## alpha-GaN, Mg–Sc complex (Mg_Ga–Sc_Ga), charge -1, Cs symmetry, local vibrational mode: the 3rd highest of 3, in a phonon gap
DFT-r2SCAN results
remark: its lab check passed, but had no case like this
harmonic frequency: 369 cm-1
harmonic mode frequency ω (defect Mg as ²⁶Mg instead of ²⁴Mg): 364 cm-1

## amorphous SiO2 with a surface OH density of 4.1 nm⁻², band of the rock of CH3 bonded to C (mixed with the C-C stretch of CH2 bonded to C and Si; the lower in wavenumber of 2 such; one mode per cell) at the reacting site after the step O-H* + Si(nPr)Cl3 → O-Si(nPr)Cl2* + HCl, 1.5 nm² cell
rev-vdW-DF2 results
remark: such values missed their lab check in r2SCAN+rVV10; one small patch, and a learned potential made the glass; the product may have lower forms
harmonic vibrational frequency: 885 cm-1

## beta-Si3N4, C–H complex (C_Si–H_i), charge -1, Cs symmetry, local vibrational mode: the 2nd highest of 4 found about its light atoms, a bend or wag of H across its bond to C
RPBE at r²SCAN's lattice results
remark: the defect has a further local mode, which wasn't calculated
harmonic frequency: 1390 cm-1

## monoclinic HfO2 [P21/c], In–N complex (In_Hf–N_O), charge +3, at a 3-fold site of O, C1 symmetry, local vibrational mode: the 2nd highest of 2, an asymmetric O-N-O stretch
DFT-r2SCAN results
remark: its lab check passed, but had no case like this
harmonic frequency: 912 cm-1
harmonic vibrational frequency with the defect's ¹⁴N replaced by ¹⁵N: 893 cm-1

## In2O3(111) (bixbyite, hydroxylated, 3.4 bridging OH/nm²), band of the bend of OH bonded to three In (the lower in wavenumber of 2 such; 3 modes per cell), 1.8 nm² cell
DFT-PBEsol results
remark: such values missed their lab check in r2SCAN+rVV10
mean harmonic wavenumber weighted by IR intensity: 563 cm-1

## 4H-SiC, P–O complex (P_Si–O_i), 4H polytype, charge +1, C1 symmetry, local vibrational mode: the 2nd highest of 3 found about its light atoms, mostly of atoms other than the defect's O and P, in a phonon gap
PBEsol at r²SCAN's lattice results
remark: its lab check passed, but had no case like this; the defect has a further local mode, which wasn't calculated
harmonic frequency: 704 cm-1

## Si(110) covered with hydrogen except at the reacting site, band of the Si-H stretch of SiH bonded to three Si (3 modes per cell) at the reacting site before the step SiH2Cl* → SiH* + HCl(g) (at two bonded surface atoms (Si-SiH2Cl and Si-H)), 1.3 nm² cell
r²SCAN+rVV10 results
mean harmonic wavenumber weighted by IR intensity: 2152 cm-1
ν_anh (Morse estimate): 2073 cm-1
harmonic wavenumber after deuteration (H → D): 1547 cm-1

## clean 2×1-reconstructed Ge(001) surface, band of the rock of SiH3 bonded to Si (2 modes per cell) at the reacting site after the step Si2H6(g) → Si2H5* + H* (at neighbouring atoms of two dimers in one row (bare Ge and bare Ge)), 2.6 nm² cell
DFT-PBEsol results
remark: the product may have lower forms
mean harmonic wavenumber weighted by IR intensity: 472 cm-1

## bare AlN(10-10), band of the Mo-N stretch of N bonded to two Al and Mo (one mode per cell) at the reacting site after the step MoO2Cl2 → MoO2Cl* + Cl*, 0.9 nm² cell
rev-vdW-DF2 results
remark: the product may have lower forms
harmonic vibrational frequency: 883 cm-1

## hydroxylated (0001) surface of α-Al2O3 at a bridging OH coverage of 15.3 nm⁻², loss peak (mostly the O-H stretch of OH bonded to two Al) in the infrared difference spectrum (after less before, reacting groups only, field normal to the surface, 20 cm-1 line width) of the step O-H* + O-MoF5* → (O)2MoF4* + HF (earlier: MoF6 binds at O-H and loses F as HF), 1.4 nm² cell
r²SCAN+rVV10 results
remark: such values missed their lab check in r2SCAN+rVV10; the product may have lower forms
harmonic vibrational frequency: 3858 cm-1

## MgO [Fm-3m], B on Mg's site next to Na on Mg's site, charge 0, Cs symmetry, local vibrational mode: the 3rd highest of 4, mostly of atoms other than the defect's B and Na
HSE06 at r²SCAN's lattice results
remark: its lab check passed, but had no case like this
harmonic frequency: 872 cm-1